Task: estimate the WC result for tetragonal FeNi2W intermetallic (P4/mmm) (remark: doubtful: it includes the strain energy of another functional's geometry).
Answer: energy of mixing ΔE_mix (reference states: Fe3W and Ni3W, both in space group Pm-3m) -120.5 meV/atom